Calculations on Nb4C3N2 (C2/m, monoclinic) with RPBE (remark: doubtful: it includes the strain energy of another functional's geometry) yield an energy of mixing ΔE_mix (reference states: Nb4N5 and Nb4C5, both in space group I4/m) of -11.61 meV/atom.